DFT results

W₅Si₃ (I4/mcm, #140), W-rich by 0.2 at.%
functional: RPBE + transition-state theory with r²SCAN vibrations
remark: the same calculation in r2SCAN missed its lab check on diffusion in compounds; leaves out a mechanism that could be faster; a lower path may exist
Arrhenius activation energy at 300 °C of the net-transport (not tracer) diffusivity of W (in the basal plane): 4.72 eV
log10 of the net-transport (not tracer) diffusivity of W in cm²/s at 100 °C (in the basal plane): -63.4
log10 of the net-transport (not tracer) diffusivity of W in cm²/s at 300 °C (in the basal plane): -41.1
log10 of the net-transport (not tracer) diffusivity of W in cm²/s at 400 °C (in the basal plane): -35.0